Calculated properties

At the HSE06, of the electrons alone, at long wavelengths level, pyrite-type magnesium fluoride shows a birefringence δ of 0.000 and a refractive index n of 1.420. As measured, MgF2 (P42/mnm) has a size of the birefringence of 0.012 (single crystal, green light, optically positive) and a refractive index of 1.39 (at 500 nm, wavelength approximate).
At the DFT (r2SCAN) level, Cu2 Na2 S4 Zr1 in #12 shows a volume of 18.5 Å³/atom.
At the DFT (r2SCAN) level, B2 La3 N4 in #71 shows a net spin moment of 0.00 μ_B/atom.
At the r²SCAN with the coupling to phonons level, Ba1 Pd1 Si3 in #107 shows a Sommerfeld constant γ from r2SCAN of 6.68 mJ/(mol K²).
According to linear response in r²SCAN, C2 Ta1 Zr1 in #166 has a λe-ph of 0.59.
At the DFT (r2SCAN) level, RbSbF6 in R-3 shows a theoretical density of 4.14 g/cm^3 and a cohesive energy of 3.86 eV/atom.
According to DFT (r2SCAN), O1 Ti2 Zr1 in #65 has a volume of 14.8 Å³/atom.
According to DFT (r2SCAN), C1 Ti6 in #164 has a net spin moment of 0.00 μ_B/atom.